| Crystal | Space group | System | Functional | Remark | Result |
|---|---|---|---|---|---|
| RbZr2(PO4)3 | R-3c | Zr vacancy | HSE06 | - | trap level E$_{t}$ − E$_{v}$ (2-/0) 2.20 eV; trap depth E$_{c}$ − E$_{t}$ (2-/0) 4.12 eV; trap level E$_{t}$ − E$_{v}$ (3-/2-) 2.76 eV; trap depth E$_{c}$ − E$_{t}$ (3-/2-) 3.57 eV; trap level E$_{t}$ − E$_{v}$ (4-/3-) 2.80 eV; trap depth E$_{c}$ − E$_{t}$ (4-/3-) 3.53 eV |
| Ag$_{2}$BeGeSe$_{4}$ | #82 | - | r²SCAN | - | E$_{form}$ -0.41 eV per atom |
| 1T-silicon ditelluride | - | (10-11) surface, Te-terminated, with Si beneath | r2SCAN+rVV10 | - | surface energy 0.24 J m-2 |
| Lu2Sn2O7 | Fd-3m | neutral Lu vacancy, Lu-rich | r²SCAN | - | defect formation energy without geometry optimisation 15.99 eV; net moment change 1 μB |
| BiRhSe | #198 | iodine dopant on a selenium site (ISe), in the growth that favours it most | r2SCAN with HSE06 band edges | further charges may be stable | ΔE$_{f}$(q = +1) with the Fermi energy at the VBM 0.75 eV; ΔE$_{f}$(q = 0) with the Fermi energy at the VBM 1.43 eV |
| Gd$_{3}$(BO$_{3}$)S$_{3}$ | #2 | (001) surface, S-terminated, with S and Gd beneath, from the bulk band edges | r²SCAN | - | valence band maximum below the vacuum level 6.58 eV |
| ZnPtF$_{6}$ | #148 | indium dopant on a zinc site (InZn) | DD-RSH-CAM | further charges may be stable | trap level E$_{t}$ − E$_{v}$ (0/+) 5.12 eV; trap depth E$_{c}$ − E$_{t}$ (0/+) 2.37 eV |
| Ca3SbBO3 | P63/mmc | N on O's site | r2SCAN with HSE06 band edges | further charges may be stable | emission FWHM at 300 K for electron capture in charge state 0 0.57 eV |